DFT results

Compound  Space group  Functional  Result  observed
NbAc2NaO6  P2_1/c, #14  r2SCAN shifted to the HSE06 gap  refractive index at 589 nm (at 16° from c) 2.05; refractive index at 589 nm (along b) 2.07; refractive index at 589 nm (at 19° from a) 2.08  -
C7H7NO3S  P-1, #2  r2SCAN+rVV10 shifted to the HSE06 gap  refractive index at 589 nm (at 32° from b) 1.59; refractive index at 589 nm (at 48° from c) 1.98; refractive index at 589 nm (at 42° from c) 2.23  -
Sn2Ni2TaY  Pmn2_1, #31  r2SCAN shifted to the HSE06 gap  refractive index at 589 nm (along a) 4.71; refractive index at 589 nm (along b) 4.69; refractive index at 589 nm (along c) 4.79  -
SnAg2SiTe4  Fmm2, #42  r2SCAN+rVV10 shifted to the HSE06 gap  refractive index at 589 nm (along a) 3.36; refractive index at 589 nm (along b) 2.44; refractive index at 589 nm (along c) 3.60  -
NpK3O4  P2/c, #13  r2SCAN shifted to the HSE06 gap  refractive index at 589 nm (at 9° from a) 1.74; refractive index at 589 nm (along b) 1.86; refractive index at 589 nm (nearly perpendicular to the ab plane) 1.89  -
Pd3Rb2Se4  Fddd, #70  r2SCAN+rVV10 shifted to the HSE06 gap  refractive index at 589 nm (along a) 3.33; refractive index at 589 nm (along b) 3.27; refractive index at 589 nm (along c) 3.91  -
C12H17NOZn  P-1, #2  r2SCAN+rVV10 shifted to the HSE06 gap  refractive index at 589 nm (at 54° from b) 1.61; refractive index at 589 nm (at 36° from a) 1.96; refractive index at 589 nm (at 39° from b) 2.28  -
FeZnAg2F7 weberite  -  r2SCAN+U shifted to the HSE06 gap  refractive index at 589 nm (along a) 1.66; refractive index at 589 nm (along b) 1.69; refractive index at 589 nm (along c) 1.69  -
Mg2CaBr6  C2/m, #12  r2SCAN+rVV10 shifted to the HSE06 gap  refractive index at 589 nm (at 37° from a) 1.83; refractive index at 589 nm (along b) 1.86; refractive index at 589 nm (at 48° from c) 1.86  -
Na2FrBS3  Pmmn, #59  r2SCAN+rVV10 shifted to the HSE06 gap  refractive index at 589 nm (along a) 2.06; refractive index at 589 nm (along b) 1.86; refractive index at 589 nm (along c) 2.07  -
Cu3(SeO3)2I2  C2/m  r2SCAN+rVV10 shifted to the HSE06 gap  refractive index at 589 nm (at 40° from a) 1.98; refractive index at 589 nm (at 26° from c) 2.74; refractive index at 589 nm (along b) 2.84  -
C13H13NOS  Pc, #7  r2SCAN+rVV10 shifted to the HSE06 gap  refractive index at 589 nm (nearly perpendicular to the ab plane) 1.70; refractive index at 589 nm (along b) 1.81; refractive index at 589 nm (at 6° from a) 2.10  -
PuKCl5  C2/c, #15  r2SCAN+rVV10 shifted to the HSE06 gap  refractive index at 589 nm (at 32° from a) 1.80; refractive index at 589 nm (at 56° from c) 1.87; refractive index at 589 nm (along b) 1.88  -
Tl4AtBr3  Cmmm, #65  r2SCAN shifted to the HSE06 gap+SOC  refractive index at 589 nm (along a) 2.77; refractive index at 589 nm (along b) 2.77; refractive index at 589 nm (along c) 2.81  -
SeO2 (selenium dioxide)  P2_12_12_1, #19  r2SCAN+rVV10 shifted to the HSE06 gap  refractive index at 589 nm (along a) 2.09; refractive index at 589 nm (along b) 1.94; refractive index at 589 nm (along c) 2.22  SeO2 (P42/mbc): refractive index = 1.76 (at 589 nm, in the basal plane), refractive index = 1.76 (at 589 nm)
TlYSi2O6  C2/c  r2SCAN shifted to the HSE06 gap  refractive index at 589 nm (at 26° from a) 1.86; refractive index at 589 nm (along b) 1.89; refractive index at 589 nm (at 38° from c) 1.92  -
LiCdAsS4  I-4  r2SCAN+rVV10 shifted to the HSE06 gap  refractive index at 589 nm (across c) 2.33; refractive index at 589 nm (along c) 2.23  -
CuMnSe2O8  C2/m, #12  r2SCAN+U shifted to the HSE06 gap  refractive index at 589 nm (along b) 1.87; refractive index at 589 nm (at 23° from a) 1.88; refractive index at 589 nm (at 29° from c) 1.95  -
CsSrDyCl6  P312  r2SCAN+rVV10 shifted to the HSE06 gap  refractive index at 589 nm (across c) 1.62; refractive index at 589 nm (along c) 1.61  -
Ti2Pt2SnGe  Pm  r2SCAN shifted to the HSE06 gap  refractive index at 589 nm (along b) 5.67; refractive index at 589 nm (at 22° from a) 5.71; refractive index at 589 nm (at 41° from c) 5.76  -
HoYAc2O6  P21/c  r2SCAN shifted to the HSE06 gap  refractive index at 589 nm (perpendicular to the ab plane) 2.00; refractive index at 589 nm (along b) 2.02; refractive index at 589 nm (along a) 2.03  -
NpMnZn2O6  R-3, #148  r2SCAN+U shifted to the HSE06 gap  refractive index at 589 nm (across c) 3.35; refractive index at 589 nm (along c) 2.51  -
CdAgF6  P-1, #2  r2SCAN shifted to the HSE06 gap  refractive index at 589 nm (nearly perpendicular to the bc plane) 2.15; refractive index at 589 nm (at 26° from b) 2.40; refractive index at 589 nm (at 51° from c) 2.46  -
RbSbTeO6  P312, #149  r2SCAN shifted to the HSE06 gap  refractive index at 589 nm (across c) 1.75; refractive index at 589 nm (along c) 1.69  -